{"formula": "HfMoS3Te", "sg": "P3m1, trigonal", "case": "external pressure of 1 GPa", "xc": "MS-PBEl", "density of electronic states g(E) within roughly 0.2 eV on either side of the Fermi level [states/eV per atom]": 0.606}
{"formula": "AgIn3As2S2", "sg": "P-4m2, tetragonal", "xc": "PBEsol", "lowest optical-branch frequency at the BZ center (negative for an imaginary mode) [cm^-1]": 36.24}
{"formula": "Na2InSbI6", "sg": "R3, rhombohedral", "xc": "HSE06", "calculated energy gap [eV]": 1.88}
{"formula": "ordered Rb0.5K0.5ScS2", "sg": "P-6m2, hexagonal", "xc": "r²SCAN", "E_f [eV/atom]": -2.04}
{"formula": "chalcopyrite zinc tin antimonide", "case": "(110) in-plane biaxial strain of -0.75%", "xc": "GAM", "remark": "without LO-TO splitting", "highest-frequency Γ mode without LO–TO splitting [cm^-1]": 170}
{"formula": "Pd2B", "sg": "Pnnm, orthorhombic", "case": "-1% axial strain in the [001] direction", "xc": "HSEsol", "remark": "without LO-TO splitting", "highest-frequency Γ mode without LO–TO splitting [cm^-1]": 597}
{"formula": "PbSiN2", "sg": "I-42d, tetragonal", "xc": "WC", "calculated Eg^dir [eV]": 0.897}
{"formula": "Ga3AlP2As2", "sg": "Pmm2", "xc": "PBEsol", "remark": "without LO-TO splitting", "highest-frequency Γ mode without LO–TO splitting [cm^-1]": 419}
{"formula": "CaSc2Cu3", "sg": "P4/mmm, tetragonal", "xc": "r²SCAN", "E_f [eV/atom]": -0.19}
{"formula": "titanium monoselenide", "sg": "P-6m2, hexagonal", "case": "at the lattice parameters of TiS", "xc": "HSE06", "lowest optical-branch frequency at the BZ center (negative for an imaginary mode) [cm^-1]": 365.9}
{"formula": "Pd2P", "sg": "Fm-3m, cubic", "xc": "SG4", "density of electronic states g(E) within roughly 0.2 eV on either side of the Fermi level [states/eV per atom]": 0.686, "mean Fermi speed [10⁵ m/s]": 5.632, "VRH shear modulus G [GPa]": 42.51, "aggregate Young's modulus Y (VRH) [GPa]": 118.5, "single-crystal elastic constant C11 [GPa]": 238.2, "single-crystal elastic constant C12 [GPa]": 160.4}
{"formula": "In2CuAu", "sg": "Amm2, orthorhombic", "xc": "PBEsol", "lowest optical-branch frequency at the BZ center (negative for an imaginary mode) [cm^-1]": 49.65}
{"formula": "BaScAgS2Se", "sg": "Cmcm, orthorhombic", "xc": "SevenNet-0 (machine-learned potential)", "E_f [eV/atom]": -1.49}
{"formula": "Ca2Au3Ga", "sg": "Pmm2, orthorhombic", "xc": "PBEsol", "E_f [eV/atom]": -0.68}
{"formula": "Ba2SrV2O8", "sg": "R-3m, rhombohedral", "xc": "PET-MAD-S 1.6 (machine-learned potential)", "VRH shear modulus G [GPa]": 32.17, "aggregate Young's modulus Y (VRH) [GPa]": 85.04, "single-crystal elastic constant C11 [GPa]": 108.7, "single-crystal elastic constant C12 [GPa]": 52.93, "single-crystal elastic constant C13 [GPa]": 59.42, "single-crystal elastic constant C33 [GPa]": 172.0}
{"formula": "K2YbCl4", "sg": "I4/mmm, tetragonal", "xc": "r²SCAN", "average volume per atom [Å³ per atom]": 32.0}
{"formula": "BaSe", "sg": "P63/mmc", "xc": "MS-PBEl", "E_f [eV/atom]": -2.11, "lab value": "BaSe (Fm-3m): formation enthalpy -89 kcal/mol (298.15 K)"}
{"formula": "RhPt3", "sg": "Pm-3m, cubic", "xc": "LDA", "average volume per atom [Å³ per atom]": 14.4}
{"formula": "beta-PdCu", "case": "(111) plane strained biaxially by -1.5%, remaining dimensions unchanged", "xc": "HSE06", "density of electronic states g(E) within roughly 0.2 eV on either side of the Fermi level [states/eV per atom]": 0.220, "mean Fermi speed [10⁵ m/s]": 8.874, "strain energy per atom [meV per atom]": 7.394, "avg. in-plane stress (+ = tension) [GPa]": -6.061}
{"formula": "CaPbCdO2Cl2", "sg": "Cm", "xc": "r²SCAN", "static k value": 13.5}
{"formula": "MgHfZrIn", "sg": "P2/m", "xc": "PBEsol", "density of electronic states g(E) within roughly 0.4 eV on either side of the Fermi level [states/eV per atom]": 0.813, "highest zone-center phonon frequency of the computed cell [cm^-1]": 272.2, "MgZr2In–MgHf2In mixing energy (P4/mmm endmembers as reference) [meV per atom]": -3.366}
{"formula": "calcium hafnate", "sg": "Imma, orthorhombic", "xc": "r²SCAN", "calculated Eg^dir [eV]": 4.694}
{"formula": "Y2In2BN5", "sg": "R-3m, rhombohedral", "xc": "PBEsol", "calculated Eg^dir [eV]": 0.741}
{"formula": "Hf2GeN4", "sg": "I-42d", "xc": "PBEsol", "average volume per atom [Å³ per atom]": 12.6}
{"formula": "scandium niobate", "sg": "P2_1/c, monoclinic", "xc": "PBEsol", "average volume per atom [Å³ per atom]": 11.8}
{"formula": "IrPS", "sg": "P213", "xc": "r2SCAN-L", "calculated energy gap [eV]": 2.04}
{"formula": "MoPdNi2Ge2", "sg": "P4mm, tetragonal", "case": "-0.5% axial strain in the [001] direction", "xc": "r²SCAN", "average volume per atom [Å³ per atom]": 13.5}
{"formula": "Hf2ZrRuN4", "sg": "P-6m2, hexagonal", "xc": "PBEsol+DMFT", "maximum PM-phase persistent d-shell moment [Bohr magnetons]": 0.412, "largest instantaneous d-shell moment m_inst [Bohr magnetons]": 1.624, "effective mass enhancement": 1.218}
{"formula": "Mo4SiC2P", "sg": "P-6m2", "xc": "PET-OMAD-S (machine-learned potential)", "single-crystal elastic constant C44 [GPa]": 153.7, "VRH Poisson's ratio": 0.332, "longitudinal acoustic velocity (polycrystalline average) [km/s]": 6.456, "speed of sound (shear waves, polycrystal) [km/s]": 3.235, "Debye temperature from elastic wave velocities [K]": 466.1}
{"formula": "thallium hafnium bromide", "sg": "C2/m, monoclinic", "xc": "GLLB-SC", "remark": "doubtful", "electron effective mass m* [m_e]": 1.67}
{"formula": "ScPt2In", "sg": "P4/mmm, tetragonal", "xc": "PBEsol", "resistivity–mean free path product in the basal plane [10⁻¹⁶ Ω m²]": 8.921, "c-axis resistivity scaling figure of merit (ρ0λ) [10⁻¹⁶ Ω m²]": 102.2, "VRH Poisson's ratio": 0.359}
{"formula": "HfNiSi4", "sg": "C2/m, monoclinic", "xc": "r2SCAN+rVV10", "density of electronic states g(E) within roughly 0.4 eV on either side of the Fermi level [states/eV per atom]": 0.324}